Calculated properties

[Ni(HSO$_4$)(H$_2$O)$_5$]⁺(aq), octahedral, triplet, ligand bound by 1 sulfuryl O, protonated at sulfuryl O; ligand, in any protonation state: sulfate; ωB97M-V/SMD//B3LYP-D4 with no outer waters; Wiberg bond order from Ni to the ligand's sulfuryl O: 0.17; lowest Ni–H2O bond order (Wiberg): 0.15; largest Wiberg index between nickel and any aqua ligand: 0.18